{"formula": "BiAuSe2", "sg": "No. 166", "xc": "DFT (r2SCAN)", "r²SCAN bandgap excluding SOC [eV]": 0.93}
{"formula": "YZrCu6", "sg": "Pmm2", "xc": "DFT (r2SCAN)", "real permittivity ε′ at 633 nm": -4.2, "imaginary part of the relative permittivity at 633 nm": 16}
{"formula": "RhSi4", "sg": "No. 152", "xc": "DFT (r2SCAN)", "modulus of rigidity (G) [GPa]": 68.0, "elastic modulus [GPa]": 175, "Poisson ratio": 0.29, "calculated density [g/cm³]": 4.70, "inverse volume compressibility [GPa]": 139, "universal elastic anisotropy index": 0.21}
{"formula": "YBiO2I2", "sg": "No. 99", "xc": "r2SCAN+rVV10", "hole eff. mass (ab plane) [m_e]": 0.48}